DFT results

- amorphous In-Ga-Zn oxide (In:Ga:Zn = 2:1:1), O atom (bonded to 1 In, 1 Ga and 2 Zn at 1.84 to 2.38 Å), defect-free, quenched sample 4: r²SCAN with semicore states (remark: such values missed their lab check; a learned potential made the glass) ¹⁷O NMR quadrupolar coupling parameter C_Q 2.21 MHz
- H–O bond scission of OH* to H* + O* over the Si termination of Mo3Si(110): rev-vdW-DF2 (remark: this method missed its lab check) intrinsic activation energy of the surface step, from the adsorbed reactant 1.01 eV
- amorphous InGaZnO4 cooled from the melt at 3 K/ps, Zn atom (bonded to 4 O at 1.89 to 2.06 Å), pristine structure from quench run 7: LAK on r²SCAN geometries (remark: such values missed their lab check; a learned potential made the glass; the sign means little, as η is near 1) ⁶⁷Zn C_Q -21.8 MHz
- B substitution for Si at the (110) TB in MnP-type NiSi, substitutional at a Si site 3.3 Å from the GB plane, one solute per 0.68 nm²: r2SCAN (remark: not checked against measurements) energy of the segregated solute minus that of the solute on a substitutional site in bulk NiSi -0.04 eV
- gas-phase dissociative electron attachment e⁻ + BMe2(OCH2CF3) → BMe2 + OCH2CF3⁻: ωB97M-V//ωB97X-D3(BJ) (remark: not checked against measurements) thermodynamic threshold energy at 0 K 3.49 eV
- Ni–ligand bond scission in Ni(CH3N(CH3)CH2C(CH3)O)* forming Ni* and CH3N(CH3)CH2C(CH3)O* on NiSi2(111) with Si termination: harmonic transition-state theory on rev-vdW-DF2 (remark: this method missed its lab check on barriers; the surface itself rearranges; an earlier saddle may be higher) log10(k_f/s⁻¹) at 200 °C 6.7, log10(k_f/s⁻¹) at 300 °C 7.8, log10(k_f/s⁻¹) at 400 °C 8.6, log10(k_rev/s⁻¹) at 300 °C, per site at unit coverages 8.9
- superlattice built from repeated rutile TiO2/HfO2 (101) bilayers, 1/1 periodicity in cation planes, stress-free cell of Pc symmetry, with a, b and c following the ideal rutile axes: LDA (remark: the same calculation in r2SCAN+rVV10 missed its lab check; the cell is polar, so this may be a frozen ferroelectric's response; undoped rutile TiO2 comes out much too soft) frequency of the soft mode polarized along a 196 1/cm, soft phonon frequency for polarization along b 129 1/cm, frequency of the c-polarised soft phonon 226 1/cm, a-axis soft-mode contribution normalized to the a-axis ionic dielectric constant 0.71, relative contribution of the soft mode to the lattice dielectric constant along b 0.25, relative weight of the soft mode in the phonon part of the permittivity (E ∥ c) 0.25
- the reaction COOH* → COH* + O* on Cu(111): rev-vdW-DF2 (remark: not checked against measurements) ΔE_rxn (species adsorbed separately) 1.35 eV